Relaxed structures from a DFT study of interstitial O near the interface of SiO2 on the polar faces of 4H-SiC (model 3)

They can include metastable forms and reference structures, such as a clean host or a free molecule. Learned potentials proposed many of the starting structures, and made any amorphous part.

A periodic cell (C91H8O63Si119, charge -2), relaxed in r2SCAN:
281
Lattice="11.0972 0 0 -0.4268 11.089 0 -0.2774 0.1456 26.3739" pbc="T T T"
C 4.12 4.501 0.588
C 3.27 7.49 0.57
C 0.034 0.053 0.724
C 8.028 0.792 0.652
C 5.026 1.529 0.676
C 1.956 2.187 0.73
C 10.126 3.013 0.7
C 7.13 3.767 0.657
C 1.149 5.224 0.72
C 6.31 6.713 0.736
C 5.509 9.648 0.652
C 9.296 5.972 0.767
C 0.33 8.176 0.774
C 8.509 8.989 0.799
C 2.412 10.412 0.816
Si 3.712 2.754 1.226
Si 9.77 1.267 1.263
Si 6.732 2.03 1.302
Si 0.721 3.5 1.319
Si 8.849 4.246 1.303
Si 5.847 4.987 1.297
Si 2.858 5.744 1.252
Si 8.028 7.208 1.327
Si 5.012 7.946 1.289
Si 4.185 10.887 1.265
Si -0.108 6.459 1.359
Si 2.025 8.662 1.366
Si 10.228 9.448 1.398
Si 7.173 10.186 1.357
Si 1.622 0.547 1.602
C 3.718 2.763 3.142
C 2.878 5.736 3.148
C 9.73 1.276 3.176
C 6.725 2.023 3.179
C 0.74 3.5 3.203
C 8.854 4.239 3.183
C 5.856 4.984 3.174
C -0.1 6.461 3.234
C 8.016 7.221 3.204
C 5.007 7.947 3.174
C 2.037 8.668 3.244
C 7.165 10.162 3.219
C 4.166 10.887 3.166
C 10.174 9.428 3.267
C 1.609 0.543 3.385
Si 6.296 0.294 3.834
Si 8.443 2.514 3.822
Si 5.434 3.258 3.82
Si 2.45 4.009 3.812
Si 7.581 5.477 3.821
Si 4.575 6.222 3.817
Si 6.721 8.431 3.841
Si 3.342 1.043 3.868
Si 0.311 1.795 3.898
Si 10.56 4.737 3.854
Si 1.608 6.945 3.868
Si 9.724 7.697 3.873
Si 3.741 9.173 3.855
Si 0.766 9.887 3.939
Si 8.877 10.655 3.867
C 6.297 0.281 5.707
C 3.326 1.032 5.732
C 8.451 2.515 5.7
C 5.44 3.257 5.708
C 2.448 4.013 5.694
C 10.565 4.741 5.74
C 7.591 5.48 5.694
C 4.573 6.23 5.692
C 6.721 8.424 5.728
C 3.738 9.179 5.742
C 0.325 1.788 5.772
C 1.609 6.952 5.752
C 9.72 7.697 5.756
C 0.759 9.9 5.804
C 8.868 10.648 5.753
Si 6.743 2.005 6.33
Si 3.71 2.768 6.342
Si 5.871 5.014 6.324
Si 1.617 0.552 6.404
Si 9.715 1.29 6.383
Si 0.754 3.521 6.385
Si 8.853 4.242 6.37
Si 2.89 5.718 6.386
Si -0.096 6.462 6.39
Si 8.009 7.195 6.366
Si 5.007 7.938 6.371
Si 2.043 8.669 6.411
Si 10.143 9.415 6.411
Si 7.151 10.146 6.37
Si 4.172 10.904 6.395
C 6.824 1.919 8.139
C 3.577 2.733 8.144
C 5.895 5.135 8.132
C 8.84 4.242 8.241
C 8.034 7.213 8.247
C 1.595 0.531 8.293
C 9.743 1.272 8.256
C 0.726 3.521 8.271
C 2.892 5.714 8.267
C -0.093 6.472 8.278
C 5.002 7.966 8.257
C 2.038 8.676 8.297
C 10.148 9.416 8.298
C 7.166 10.114 8.255
C 4.166 10.92 8.267
Si 8.033 0.758 8.836
Si 6.313 6.75 8.84
Si 10.998 0.049 8.925
Si 5.024 1.662 8.886
Si 1.998 2.274 8.887
Si 10.116 3.017 8.872
Si 7.027 3.723 8.858
Si 4.232 4.407 8.893
Si 1.196 5.238 8.907
Si 9.289 5.956 8.876
Si 3.308 7.422 8.916
Si 0.334 8.192 8.938
Si 8.451 8.906 8.913
Si 5.43 9.685 8.881
Si 2.478 10.411 8.913
O 5.43 3.268 9.353
C 8.008 0.765 10.727
C 6.316 6.717 10.739
C -0.112 0.062 10.842
C 4.977 1.466 10.819
C 2.04 2.285 10.819
C 10.159 2.994 10.763
C 7.237 3.776 10.762
C 4.095 4.537 10.845
C 1.167 5.247 10.82
C 9.323 5.988 10.773
C 3.292 7.441 10.841
C 8.456 8.904 10.834
C 5.442 9.643 10.777
C 2.449 10.399 10.82
C 0.335 8.211 10.866
Si 6.719 2.027 11.286
Si 8.91 4.254 11.342
Si 5.874 4.976 11.309
Si 1.61 0.562 11.433
Si 9.665 1.294 11.415
Si 0.749 3.514 11.407
Si 8.018 7.155 11.426
Si 5.024 7.914 11.385
Si 7.153 10.142 11.378
Si 4.164 10.866 11.421
Si 3.765 2.781 11.462
Si 2.852 5.72 11.503
Si -0.091 6.482 11.457
Si 2.046 8.698 11.491
Si 10.148 9.438 11.506
C 6.727 1.996 13.114
C 5.864 4.995 13.144
C 8.93 4.264 13.175
C 1.61 0.591 13.331
C 0.721 3.523 13.304
C 5.028 7.885 13.275
C 7.142 10.114 13.266
C 4.186 10.865 13.314
C 9.619 1.303 13.355
C -0.063 6.497 13.388
C 8.028 7.115 13.367
C 3.793 2.784 13.477
C 2.855 5.693 13.482
C 2.078 8.722 13.45
C 10.155 9.465 13.482
Si 6.321 0.333 13.776
Si 0.244 1.8 13.84
Si 6.742 8.357 13.84
Si 3.365 1.027 13.928
Si 8.293 2.658 13.871
Si 5.652 3.303 13.897
Si 10.534 4.77 13.898
Si 7.544 5.271 13.894
Si 4.634 6.144 13.868
Si 9.713 7.689 14.013
Si 3.853 9.154 13.984
Si 8.78 10.668 13.992
Si 2.396 3.919 14.058
Si 1.638 7.001 14.054
Si 0.804 9.997 14.067
C 7.171 3.732 15.129
O 6.431 0.534 15.405
O 0.091 1.862 15.461
O 10.277 4.863 15.546
O 4.858 5.963 15.493
H 9.698 7.658 15.499
O 6.714 8.267 15.476
O 3.414 0.852 15.562
O 4.217 9.113 15.634
O 8.463 10.686 15.64
O 2.044 3.642 15.708
O 1.711 7.19 15.711
O 1.002 10.243 15.728
H 7.174 3.722 16.214
Si 7.109 11.095 16.449
Si 1.007 2.642 16.529
Si 5.561 8.742 16.503
Si 2.385 0.169 16.596
Si 10.54 4.88 17.127
Si 4.724 6.061 17.079
Si 1.859 6.755 17.253
O 6.312 9.946 17.301
O 1.688 1.439 17.36
O 7.901 1.2 17.468
O -0.012 3.409 17.535
O 3.193 5.904 17.521
O 5.253 7.53 17.538
O 0.624 5.834 17.61
O 5.51 4.858 17.806
O 2.716 10.533 17.821
O 9.331 5.499 18.028
O 1.822 7.87 18.432
Si 7.598 1.661 18.957
O 7.04 3.176 19.031
Si 5.726 4.102 19.207
Si 9.632 6.272 19.443
O 10.501 7.661 19.444
Si 2.578 10.533 19.426
O 4.47 3.17 19.635
O 6.523 0.68 19.694
Si 0.907 8.228 19.727
O 8.993 1.598 19.781
O 3.831 9.619 19.926
O 1.154 9.839 19.857
O 8.178 6.673 20.011
O 3.067 0.936 20.076
O 5.977 5.217 20.351
O 10.424 5.178 20.362
O 5.887 7.876 20.511
Si 3.849 2.179 20.767
Si 6.773 6.554 20.787
Si 4.778 8.932 21.04
O 1.353 7.629 21.178
Si 6.278 0.599 21.306
Si 9.052 1.687 21.386
O 5.028 1.545 21.684
O 2.921 3.048 21.757
O 9.409 3.188 21.823
Si 10.355 4.492 21.821
O 5.58 10.158 21.757
O 10.13 0.66 21.995
O 7.605 1.232 21.984
O 3.818 8.115 22.04
O 2.781 5.695 22.084
Si 2.466 7.274 22.301
O 0.691 4.128 22.444
O 7.109 6.39 22.365
Si 2.293 4.251 22.629
O 9.646 5.562 22.779
O 8.737 9.64 23.237
Si 8.254 5.999 23.429
Si 9.5 11.059 23.439
O 2.011 7.602 23.855
O -0.127 11.019 24.098
O 2.705 4.19 24.204
O 8.668 7.286 24.292
O 9.024 0.841 24.444
Si 8.054 8.748 24.408
O 7.765 4.908 24.48
O 6.448 8.621 24.492
O 7.135 2.432 24.642
O 5.277 4.141 24.585
O 5.963 11.104 24.641
O 4.07 6.409 24.733
O 3.963 9.113 24.661
Si 3.918 4.828 25.107
Si 3.168 7.738 25.05
Si 7.588 0.997 25.183
Si 6.752 3.877 25.19
Si 5.385 9.677 25.18
Si 0.821 0.389 25.554
O 1.364 1.963 25.678
O 8.536 9.449 25.768
O 1.743 10.541 25.762
H 4.755 1.661 25.951
H 9.883 3.177 25.976
H 0.812 5.367 25.996
H 6.051 6.855 26.016
H 9.064 6.134 26.054
H 0.053 8.334 26.051

A periodic cell (C91H8O63Si119), relaxed in r2SCAN:
281
Lattice="11.0972 0 0 -0.4268 11.089 0 -0.2774 0.1456 26.3739" pbc="T T T"
C 4.14 4.502 0.591
C 3.291 7.489 0.577
C 0.055 0.06 0.727
C 8.048 0.795 0.654
C 5.046 1.531 0.683
C 1.977 2.189 0.731
C 10.148 3.017 0.703
C 7.15 3.77 0.661
C 1.173 5.226 0.723
C 6.329 6.715 0.741
C 5.524 9.651 0.661
C 9.316 5.974 0.767
C 0.351 8.181 0.769
C 8.527 8.992 0.796
C 2.431 10.416 0.823
Si 3.733 2.757 1.218
Si 2.882 5.744 1.25
Si 9.789 1.27 1.254
Si 6.754 2.033 1.293
Si 0.744 3.502 1.313
Si 8.869 4.247 1.293
Si 5.867 4.988 1.289
Si -0.086 6.463 1.343
Si 8.048 7.213 1.315
Si 5.029 7.946 1.285
Si 4.205 10.89 1.266
Si 2.046 8.664 1.357
Si 10.247 9.454 1.383
Si 7.19 10.191 1.351
Si 1.641 0.55 1.601
C 3.739 2.766 3.148
C 9.747 1.282 3.182
C 6.744 2.028 3.184
C 0.767 3.501 3.207
C 8.88 4.24 3.187
C 5.881 4.988 3.183
C 2.901 5.733 3.162
C -0.075 6.466 3.226
C 8.039 7.229 3.2
C 5.026 7.945 3.184
C 2.058 8.671 3.244
C 7.182 10.17 3.223
C 4.185 10.894 3.183
C 10.197 9.436 3.26
C 1.632 0.549 3.393
Si 6.317 0.304 3.834
Si 8.457 2.516 3.818
Si 5.451 3.26 3.804
Si 2.475 4.004 3.811
Si 10.591 4.742 3.835
Si 7.613 5.487 3.802
Si 4.597 6.22 3.817
Si 6.742 8.438 3.829
Si 3.76 9.175 3.848
Si 3.361 1.053 3.872
Si 0.328 1.798 3.89
Si 1.63 6.949 3.855
Si 9.75 7.706 3.851
Si 0.787 9.891 3.928
Si 8.896 10.658 3.855
C 6.315 0.302 5.728
C 8.454 2.521 5.72
C 5.453 3.264 5.711
C 2.475 3.999 5.718
C 10.608 4.746 5.729
C 7.638 5.495 5.689
C 4.598 6.215 5.723
C 9.753 7.71 5.738
C 6.739 8.432 5.725
C 3.759 9.178 5.745
C 8.885 10.652 5.749
C 3.344 1.052 5.762
C 0.335 1.789 5.774
C 1.634 6.954 5.75
C 0.783 9.904 5.802
Si 6.737 2.031 6.338
Si 8.91 4.25 6.332
Si 5.927 5.002 6.271
Si 8.049 7.225 6.34
Si 1.624 0.552 6.394
Si 9.726 1.288 6.374
Si 3.745 2.782 6.367
Si 0.776 3.513 6.378
Si 2.893 5.71 6.373
Si -0.075 6.474 6.37
Si 5.03 7.937 6.361
Si 2.062 8.67 6.404
Si 10.166 9.425 6.398
Si 7.17 10.155 6.359
Si 4.186 10.901 6.377
C 6.27 5.108 8.088
C 6.725 2.042 8.219
C 8.992 4.247 8.21
C 8.108 7.286 8.219
C 5.023 7.918 8.249
C 7.162 10.149 8.247
C 1.597 0.527 8.289
C 9.721 1.278 8.252
C 3.675 2.731 8.253
C 0.781 3.499 8.276
C 2.798 5.717 8.267
C -0.096 6.497 8.262
C 2.057 8.665 8.297
C 10.174 9.439 8.29
C 4.17 10.903 8.262
Si 7.321 3.742 8.793
Si 6.442 6.817 8.826
Si 10.99 0.054 8.929
Si 8.005 0.789 8.855
Si 4.998 1.557 8.886
Si 2.004 2.224 8.927
Si 10.186 2.99 8.873
Si 1.112 5.251 8.92
Si 9.317 6.002 8.87
Si 3.312 7.409 8.937
Si 0.341 8.205 8.943
Si 8.484 8.958 8.912
Si 5.445 9.659 8.879
Si 2.464 10.393 8.919
O 5.266 4.856 9.047
Si 3.748 4.372 9.076
C 7.98 0.769 10.725
C 7.154 3.756 10.655
C 6.311 6.721 10.705
C 4.962 1.544 10.769
C 1.994 2.251 10.841
C 10.127 2.987 10.752
C 1.113 5.242 10.827
C 9.29 5.988 10.755
C 3.275 7.408 10.849
C 8.441 8.909 10.826
C 5.422 9.648 10.764
C 2.437 10.397 10.815
C 10.53 11.143 10.842
C 3.948 4.432 10.933
C 0.319 8.207 10.867
Si 5.781 4.967 11.188
Si 6.701 2.032 11.269
Si 8.855 4.249 11.303
Si 9.642 1.289 11.425
Si 0.705 3.504 11.428
Si 7.995 7.158 11.427
Si 5.009 7.907 11.379
Si 7.136 10.138 11.382
Si 4.152 10.889 11.395
Si 1.572 0.534 11.456
Si 3.686 2.73 11.548
Si -0.13 6.483 11.474
Si 2.032 8.687 11.501
Si 10.126 9.432 11.519
Si 2.78 5.703 11.559
C 6.69 2.003 13.079
C 8.882 4.26 13.125
C 5.815 4.981 13.05
C 1.577 0.577 13.34
C 0.681 3.515 13.311
C 5.006 7.878 13.256
C 7.115 10.114 13.256
C 4.166 10.88 13.281
C 9.584 1.301 13.351
C -0.098 6.493 13.394
C 7.995 7.113 13.351
C 2.054 8.719 13.441
C 3.754 2.758 13.504
C 2.816 5.686 13.503
C 10.124 9.457 13.483
Si 6.3 0.34 13.766
Si 7.489 5.268 13.838
Si 4.615 6.13 13.85
Si 6.714 8.356 13.837
Si 0.208 1.788 13.853
Si 8.251 2.663 13.854
Si 5.615 3.309 13.866
Si 10.482 4.763 13.895
Si 3.332 1.004 13.953
Si 9.675 7.682 14.022
Si 3.833 9.154 13.964
Si 8.75 10.663 13.998
Si 2.352 3.907 14.084
Si 1.606 7.006 14.074
Si 0.773 9.984 14.083
C 7.119 3.75 15.082
O 6.424 0.567 15.382
O 0.051 1.844 15.466
O 10.194 4.83 15.529
O 4.884 5.932 15.46
H 9.649 7.652 15.505
O 6.688 8.267 15.464
O 3.391 0.803 15.571
O 4.201 9.128 15.598
O 8.43 10.681 15.633
O 2.003 3.616 15.713
O 1.685 7.228 15.71
O 0.965 10.224 15.733
H 7.113 3.764 16.168
Si 7.082 11.11 16.45
Si 0.962 2.62 16.545
Si 5.531 8.745 16.492
Si 2.353 0.139 16.617
Si 10.491 4.869 17.117
Si 4.71 6.042 17.055
Si 1.838 6.744 17.247
O 6.268 9.959 17.278
O 1.655 1.417 17.359
O 3.168 5.872 17.444
O 7.887 1.207 17.461
O -0.061 3.398 17.527
O 0.593 5.82 17.542
O 5.206 7.527 17.503
O 5.496 4.857 17.799
O 2.689 10.504 17.828
O 9.302 5.5 18.025
O 1.822 7.824 18.451
Si 7.593 1.667 18.959
O 7.029 3.179 19.017
Si 5.712 4.098 19.207
O 10.496 7.641 19.439
Si 2.571 10.517 19.442
Si 9.617 6.261 19.45
O 4.457 3.163 19.627
O 6.527 0.675 19.69
Si 0.9 8.203 19.741
O 8.992 1.608 19.776
O 3.833 9.611 19.924
O 1.151 9.813 19.864
O 8.169 6.664 20.024
O 3.06 0.927 20.072
O 5.964 5.213 20.349
O 10.419 5.157 20.346
O 5.876 7.867 20.512
Si 3.845 2.171 20.765
Si 6.761 6.545 20.795
Si 4.776 8.929 21.046
O 1.341 7.606 21.192
Si 6.281 0.594 21.303
Si 9.055 1.687 21.383
O 5.03 1.541 21.676
O 2.92 3.039 21.759
O 9.413 3.184 21.833
Si 10.357 4.488 21.815
O 5.581 10.154 21.76
O 10.139 0.661 21.988
O 7.61 1.223 21.983
O 3.809 8.123 22.049
O 2.8 5.691 22.094
Si 2.467 7.266 22.306
O 0.694 4.139 22.447
O 7.096 6.383 22.376
Si 2.298 4.247 22.627
O 9.645 5.569 22.761
O 8.755 9.641 23.239
Si 8.26 6.002 23.422
Si 9.518 11.061 23.429
O 2.021 7.59 23.868
O -0.109 11.024 24.097
O 2.715 4.188 24.209
O 8.678 7.284 24.295
Si 8.072 8.748 24.405
O 9.047 0.837 24.451
O 7.785 4.916 24.492
O 6.466 8.624 24.508
O 7.158 2.434 24.648
O 5.293 4.133 24.593
O 4.095 6.408 24.745
O 3.974 9.114 24.674
O 5.974 11.109 24.652
Si 3.184 7.734 25.044
Si 3.932 4.825 25.097
Si 7.609 0.997 25.174
Si 6.771 3.881 25.183
Si 5.399 9.68 25.178
Si 0.842 0.397 25.545
O 1.385 1.97 25.684
O 8.558 9.45 25.771
O 1.764 10.552 25.771
H 4.775 1.659 25.957
H 9.908 3.181 25.978
H 0.845 5.365 25.997
H 6.064 6.858 26.019
H 0.077 8.34 26.045
H 9.077 6.135 26.052

A periodic cell (C91H8O63Si119), relaxed in r2SCAN:
281
Lattice="11.0972 0 0 -0.4268 11.089 0 -0.2774 0.1456 26.3739" pbc="T T T"
C 4.103 4.517 0.591
C 3.25 7.506 0.567
C 0.018 0.071 0.735
C 8.012 0.807 0.658
C 5.01 1.547 0.682
C 1.938 2.204 0.738
C 10.108 3.03 0.715
C 7.114 3.783 0.667
C 1.128 5.239 0.721
C 6.289 6.728 0.744
C 5.488 9.668 0.655
C 9.272 5.985 0.777
C 0.309 8.192 0.773
C 8.488 9 0.806
C 2.396 10.431 0.826
Si 3.696 2.773 1.22
Si 2.838 5.76 1.24
Si 9.752 1.28 1.261
Si 6.718 2.046 1.296
Si 0.704 3.517 1.32
Si 8.828 4.26 1.309
Si 5.827 5.001 1.292
Si -0.13 6.475 1.348
Si 8.005 7.221 1.329
Si 4.989 7.965 1.276
Si 4.17 10.907 1.264
Si 2.006 8.678 1.353
Si 10.207 9.464 1.391
Si 7.152 10.203 1.353
Si 1.605 0.564 1.606
C 9.711 1.291 3.188
C 6.709 2.038 3.187
C 3.704 2.783 3.152
C 0.726 3.517 3.216
C 8.834 4.251 3.204
C 5.833 5.003 3.186
C 2.851 5.753 3.151
C -0.126 6.477 3.232
C 7.991 7.232 3.216
C 4.983 7.97 3.171
C 2.013 8.688 3.24
C 7.143 10.18 3.227
C 4.149 10.913 3.181
C 10.153 9.442 3.269
C 1.595 0.563 3.396
Si 6.281 0.315 3.837
Si 8.423 2.522 3.825
Si 5.42 3.271 3.809
Si 2.438 4.023 3.811
Si 10.544 4.753 3.849
Si 7.557 5.489 3.825
Si 4.544 6.25 3.796
Si 1.578 6.968 3.85
Si 6.697 8.448 3.831
Si 3.714 9.197 3.84
Si 3.324 1.071 3.873
Si 0.292 1.811 3.895
Si 9.7 7.713 3.865
Si 0.743 9.906 3.931
Si 8.858 10.668 3.861
C 6.285 0.309 5.733
C 8.431 2.515 5.726
C 5.437 3.271 5.719
C 2.447 4.025 5.718
C 10.552 4.751 5.747
C 7.558 5.478 5.731
C 4.526 6.271 5.681
C 1.565 6.982 5.741
C 6.693 8.438 5.727
C 3.704 9.214 5.734
C 3.312 1.074 5.76
C 0.307 1.803 5.777
C 9.688 7.709 5.757
C 0.734 9.924 5.804
C 8.85 10.657 5.755
Si 5.805 5.038 6.268
Si 4.971 7.983 6.347
Si 1.598 0.571 6.398
Si 9.707 1.287 6.382
Si 6.729 2.029 6.352
Si 3.731 2.8 6.363
Si 0.748 3.528 6.376
Si 8.85 4.236 6.357
Si 2.834 5.758 6.352
Si -0.133 6.48 6.384
Si 7.979 7.206 6.359
Si 2.01 8.696 6.397
Si 10.121 9.424 6.405
Si 7.139 10.153 6.362
Si 4.152 10.927 6.379
C 5.533 5.296 8.082
C 6.778 1.931 8.236
C 3.751 2.814 8.244
C 8.94 4.198 8.242
C 2.746 5.794 8.239
C 7.973 7.181 8.242
C 4.932 8.054 8.232
C 1.606 0.568 8.293
C 9.733 1.26 8.264
C 0.788 3.514 8.267
C -0.157 6.484 8.277
C 1.997 8.707 8.289
C 10.128 9.416 8.298
C 7.154 10.103 8.251
C 4.149 10.951 8.264
Si 3.986 4.58 8.849
Si 6.214 6.866 8.827
Si 8.042 0.7 8.874
Si 5.028 1.576 8.891
Si 2.065 2.289 8.919
Si 10.219 2.97 8.887
Si 1.112 5.261 8.912
Si 9.256 5.953 8.899
Si 3.258 7.479 8.911
Si 0.304 8.196 8.944
Si 8.436 8.886 8.92
Si 5.418 9.715 8.884
Si 2.453 10.423 8.916
Si 10.573 11.133 8.936
Si 7.453 3.456 9.01
O 6.25 4.499 8.988
C 4.141 4.496 10.743
C 6.309 6.702 10.701
C 8.037 0.707 10.751
C 5.032 1.534 10.776
C 2.075 2.274 10.827
C 10.207 2.955 10.77
C 7.316 3.604 10.845
C 1.175 5.231 10.813
C 9.316 5.94 10.784
C 3.294 7.432 10.822
C 8.465 8.868 10.834
C 5.449 9.642 10.77
C 2.467 10.4 10.813
C -0.52 11.128 10.848
C 0.338 8.193 10.867
Si 5.932 4.917 11.204
Si 1.623 0.548 11.447
Si 9.695 1.26 11.446
Si 6.771 1.938 11.365
Si 0.779 3.498 11.426
Si 8.961 4.195 11.389
Si 8.017 7.125 11.426
Si 5.024 7.899 11.383
Si 7.168 10.095 11.402
Si 4.184 10.882 11.402
Si 3.786 2.782 11.459
Si 2.879 5.698 11.47
Si -0.085 6.462 11.473
Si 2.053 8.689 11.495
Si 10.157 9.414 11.523
C 5.886 4.953 13.06
C 6.737 1.941 13.166
C 8.957 4.23 13.199
C 1.623 0.576 13.33
C 0.739 3.504 13.306
C 5.041 7.86 13.257
C 7.154 10.079 13.277
C 4.201 10.86 13.285
C 9.635 1.277 13.374
C 3.813 2.773 13.442
C 2.881 5.665 13.431
C -0.048 6.473 13.391
C 8.034 7.085 13.354
C 2.092 8.707 13.433
C 10.168 9.44 13.488
Si 6.33 0.286 13.815
Si 4.663 6.105 13.83
Si 6.752 8.323 13.845
Si 3.38 1.014 13.919
Si 0.261 1.782 13.858
Si 8.305 2.631 13.907
Si 5.667 3.286 13.883
Si 10.555 4.748 13.924
Si 7.548 5.243 13.87
Si 2.416 3.902 14.049
Si 1.665 6.981 14.039
Si 9.722 7.661 14.018
Si 3.867 9.135 13.969
Si 8.792 10.637 14.014
Si 0.823 9.979 14.076
C 7.159 3.734 15.119
O 6.43 0.468 15.435
O 4.884 5.9 15.447
O 3.444 0.845 15.544
O 0.112 1.863 15.472
H 9.69 7.625 15.501
O 6.719 8.223 15.471
O 10.279 4.83 15.554
O 4.241 9.109 15.605
O 2.081 3.624 15.687
O 1.763 7.173 15.679
O 1.041 10.232 15.722
O 8.471 10.65 15.651
H 7.143 3.751 16.204
Si 1.044 2.638 16.537
Si 5.566 8.707 16.502
Si 7.122 11.049 16.482
Si 2.429 0.158 16.598
Si 4.729 6.004 17.044
Si 10.552 4.869 17.141
Si 1.886 6.741 17.235
O 1.732 1.431 17.349
O 6.331 9.887 17.316
O 7.914 1.165 17.476
O 0.04 3.412 17.544
O 3.195 5.843 17.465
O 5.23 7.483 17.501
O 0.621 5.859 17.564
O 5.521 4.814 17.773
O 2.768 10.526 17.81
O 9.344 5.476 18.04
O 1.869 7.851 18.412
Si 7.608 1.645 18.966
O 7.051 3.159 19.011
Si 5.74 4.086 19.196
Si 9.649 6.275 19.448
O 10.531 7.654 19.408
Si 2.606 10.53 19.422
O 4.482 3.167 19.637
O 6.534 0.665 19.7
Si 0.935 8.221 19.7
O 9.004 1.593 19.784
O 1.175 9.833 19.815
O 3.85 9.614 19.931
O 8.2 6.691 20.011
O 3.081 0.935 20.063
O 6.001 5.222 20.313
O 10.442 5.189 20.371
O 5.9 7.875 20.505
Si 3.858 2.175 20.768
Si 6.789 6.555 20.774
Si 4.794 8.927 21.048
O 1.376 7.629 21.153
Si 6.285 0.593 21.314
Si 9.055 1.697 21.389
O 5.033 1.537 21.686
O 2.927 3.043 21.758
O 9.401 3.201 21.82
Si 10.359 4.497 21.827
O 5.592 10.152 21.772
O 10.135 0.676 22.008
O 7.61 1.234 21.99
O 3.834 8.107 22.048
O 2.785 5.691 22.087
Si 2.474 7.272 22.287
O 0.692 4.12 22.45
O 7.113 6.376 22.356
Si 2.293 4.245 22.623
O 9.656 5.566 22.793
O 8.719 9.655 23.246
Si 8.258 6.005 23.425
Si 9.49 11.07 23.442
O 2.005 7.606 23.841
O -0.139 11.02 24.111
O 2.7 4.192 24.207
O 8.655 7.295 24.294
Si 8.04 8.755 24.409
O 9.023 0.85 24.463
O 7.768 4.925 24.496
O 6.433 8.63 24.51
O 5.272 4.156 24.597
O 5.952 11.12 24.648
O 7.129 2.448 24.654
O 4.064 6.423 24.745
O 3.943 9.132 24.668
Si 3.153 7.75 25.033
Si 3.907 4.84 25.098
Si 7.581 1.009 25.179
Si 6.748 3.896 25.188
Si 5.369 9.693 25.174
Si 0.806 0.407 25.554
O 1.344 1.983 25.691
O 8.521 9.452 25.779
O 1.732 10.567 25.775
H 4.742 1.678 25.957
H 9.863 3.199 25.99
H 0.789 5.375 25.997
H 6.033 6.868 26.023
H 0.028 8.349 26.049
H 9.027 6.143 26.062
